DFT-HSE06 gives O on N's site next to Y on Al's site in wurtzite AlN (P63mc) (charge 0, spin 1/2, about C1 symmetry, nucleus: Al with 4 N at 1.85 to 1.90 Å, 5.37 Å from the atom with the most spin) (remark: this charge is never the stable one; the isotropic part lacks core polarization) an aluminum-27 A-tensor principal value closest to zero of 13.3 MHz, a principal ²⁷Al hyperfine coupling of second-largest magnitude of 13.6 MHz and a largest-magnitude principal component of A(²⁷Al) of 15.6 MHz.